First-principles data

Within DFT-r2SCAN, Pt5Au (P4/mmm) is found to have an E_f of 0.0 eV atom⁻¹. Within DFT-HSE06, V3Mo3Sb2 (R32) is found to have a DOS near EF (about ±0.4 eV) of 0.498 states/eV per atom. Neutral V_{Se} (site 3 of 4) in Hf2TaSe4Te2 (P3m1) (36 atoms per supercell) was studied in SCAN+rVV10, where its DOS near EF (about ±0.4 eV) equals 0.394 states/eV per atom. Within PET-OMAD-S (machine-learned potential), AuGaSe2(1 0 1) surface (I-42m) (d_slab = 10.3 Å) is found to have a surface energy of 0.3 J m-2. Cr_{Zr} (8-fold site) in Mn5Si3-type Zr5Si3 (P6_3/mcm) (1-in-20 replacement) was studied in r2SCAN+rVV10, where its DOS near EF (about ±0.4 eV) equals 0.522 states/eV per atom. Within DFT-HSE06, the (010) surface of SrZn2InGa (Imm2) (8.7 Å film) is found to have a calculated E_gap of 0.0 eV. Cs2RhF4Cl2(1 0 0) surface (I4/mmm) (d_slab = 3.5 Å) was studied in WC, where its electron affinity equals 5.4 eV. Within r2SCAN-L, a neutral Zn-on-W antisite in WZnAl2 (I-4m2) (36-atom cell) is found to have a DOS near EF (about ±0.4 eV) of 0.209 states/eV per atom.